Simulation summary

| Compound | Symmetry | Functional | Surface energy per unit area [J/m^2] |
|---|---|---|---|
| (112) orthorhombic GdPtZn2 surface | No. 63 | r²SCAN | 1.22 |